Computed values

Q: What does r2SCAN ΔSCF on r2SCAN+rVV10 geometries give for a surface Hf atom (bonded to 4 O and 2 F, and to F of the adsorbate; 1.1 Å below the adsorbate-free surface's top heavy atom) beside intact adsorbed CF4 on fluorinated monoclinic HfO2(001), with 7.6 bridging F per nm² (coverage 0.95 per nm²) (remark: its lab check passed, but had no case like this; one of several forms of this termination; the surface is metastable, as it has a lower form; its calibration, in a metal, may not carry over; less sure for a transition metal in a compound)?
A: The BE(Hf 4f7/2) relative to E_vac of the surface prior to adsorption (single-line experimental calibration) is 22.79 eV.

Task: estimate the r2SCAN result for the F(i)-Sb(Si) associate in zinc blende Si0.5Ge0.5 (an ordered alloy, charge 0, Cs symmetry, local vibrational mode: the highest of 5 found about its light atoms, mostly of atoms other than the defect's F) (remark: the defect has a further local mode, which wasn't calculated).
Answer: harmonic vibrational wavenumber 427 cm-1, harmonic frequency calculated in the 64-atom host supercell with one k-point 430 cm-1 and ω_harm (²⁸Si → ³⁰Si at one Si 1.84 Å from defect F) 422 cm-1

Task: estimate the HSE06 on r2SCAN geometries result for an In atom (with a share of the trapped electrons; neighbours O at 2.06, 2.10, 2.24 and 2.32 Å; nearest metal In at 2.66 Å; 5.21 Å from the defect) at interstitial H (charge -1; as a hydroxyl; nearest metals In at 2.5 Å, In at 2.5 Å, In at 2.8 Å, In at 3.0 Å and In at 3.3 Å) in a-InGaO (In:Ga = 3:1) (remark: such values missed their lab check, which had only other elements; a learned potential made the glass; it may ionize in a larger cell; metals trap two of the electrons, and in HSE06 such forms are almost never as stable as charge +1; includes a lasting rearrangement of the glass).
Answer: quadrupole coupling constant C_Q of ¹¹⁵In 205 MHz and ηQ 0.45

Task: estimate the r2SCAN+rVV10 result for wurtzite-type Zn0.67Mg0.33O with beryllium substituted on 4.17% of the cation sites (zero pressure, one Zn30Mg16Be2O48 SQS, single-domain state) (remark: not checked against measurements).
Answer: stiffness coefficient C11 212 GPa, stiffness coefficient C12 124 GPa, stiffness coefficient C13 110 GPa, stiffness coefficient C33 202 GPa and stiffness coefficient C44 45 GPa

Task: estimate the harmonic transition-state theory on RPBE//rev-vdW-DF2 result for CHCHCCHCH* → CHCHCCHC* + H* on Ir(100).
Answer: log10(kf/s⁻¹) at 200 °C 1.3, log10(kf/s⁻¹) at 300 °C 3.4, log10(kf/s⁻¹) at 400 °C 4.9 and log₁₀(k_−1/s⁻¹), reverse step, per site with θ = 1 for each reacting adsorbate, T = 300 °C 6.5

Task: estimate the DLPNO-CCSD(T)/CBS//B3LYP-D4 plus ωB97M-V/SMD solvation result for the aqueous cleavage of the Si-O bond of Si(OSiH3)(OH)2-OSiH3 (a cluster model of SiO2) by water (no further explicit waters, etchant at 1 mol/L, associative path) (remark: this method missed its lab check).
Answer: Gibbs free energy of the reactant complex relative to the separated reactants at 25 °C 10.1 kJ/mol, G_rel of the 1st TS (forming Si–O bond, 25 °C, zero at separated reactants) 108.7 kJ/mol, G(adduct intermediate) − G(separated reactants) at 25 °C 99.0 kJ/mol, Gibbs free energy of TS2 (Si–O bond cleavage with H transfer) relative to the separated reactants at 25 °C 153.2 kJ/mol and ΔG(separated reactants → product complex) at 25 °C 36.0 kJ/mol

Task: estimate the PBEsol on HSE06 geometries result for the Zr(Al)-S(N) associate in AlN (charge +1, spin 1/2, about Cs symmetry, nucleus: S with 3 Al at 2.20 Å and 1 Zr at 2.44 Å, part of the defect, 2.44 Å from the atom with the most spin) (remark: the isotropic part lacks core polarization).
Answer: ³³S hfcc a_iso -8.22 MHz and uniaxial hyperfine constant (A∥ − a)/2 of sulfur-33 -0.69 MHz

Task: estimate the HSE06 on r2SCAN geometries result for an O atom (bonded to 2 In and 3 Zn; 3.58 Å from the defect) at interstitial H (charge +1; as a hydroxyl; nearest metals Zn at 2.5 Å, Zn at 2.5 Å, Zn at 2.7 Å, Zn at 2.7 Å and In at 2.8 Å) in a-InZnO (In:Zn = 1:2) (remark: such values missed their lab check; a learned potential made the glass).
Answer: ¹⁷O C_Q 3.23 MHz